DFT results

FeSrN (P4/nmm, #129) | r²SCAN | formation energy per atom -0.33 eV atom⁻¹
Te5Se (P1, #1) | PET-OMAD-S (machine-learned potential) | formation energy per atom 0.00 eV atom⁻¹
HgLuYO2 (I4mm, #107) | GGA-PBEsol | formation energy per atom -2.57 eV atom⁻¹
LuBaO6Cl (P312, #149) | r²SCAN | formation energy per atom -1.38 eV atom⁻¹